Within r²SCAN+rVV10, the band of the O-H stretch of OH bonded to two Al and Hf (one mode per cell) at the reacting site after the step O-H* + Hf(OMe)4 → O-Hf(OMe)3* + MeOH on hydroxylated (0001) surface of α-Al2O3 at a bridging OH coverage of 15.3 nm⁻² (A_cell = 1.4 nm²) (remark: such values missed their lab check in r2SCAN+rVV10; the product may have lower forms) is found to have a harmonic wavenumber of 3710 cm-1, an anharmonic wavenumber (Morse estimate) of 3523 cm-1 and a harmonic wavenumber with D in place of H of 2697 cm-1. Within r²SCAN+rVV10, single Ni atom on suspended single-layer 1T-SnS2 with one V_S in the top face (adatom arriving from the upper side, at its relaxed position, 47-atom periodic layer) is found to have a highest filled level relative to the vacuum (on the atom's side) of -6.17 eV and a lowest empty level relative to the vacuum (on the atom's side) of -5.15 eV. gaseous Te(SH) (name: (sulfanyl)tellurium) was studied in ωB97M-V//ωB97X-D3(BJ) (remark: not checked against measurements; a ground state's spin is unsure), where its adiabatic ionization energy equals 8.54 eV. Within r²SCAN+rVV10, a vacancy of B beside a vacancy of N in free-standing monolayer h-BN (remark: such values missed their lab check) is found to have a transition level above valence band (0/-1) of 2.32 eV and a transition level relative to the vacuum level (0/-1) of -3.73 eV.